When the pair of substitutional As on the Si site and off-centre substitutional C on the Ni site in NiSi (nickel silicide) (#62) (MnP prototype, 96 atoms in the defect-free supercell) is calculated with r2SCAN, the As–C separation in the most stable configuration found is 3.09 Å.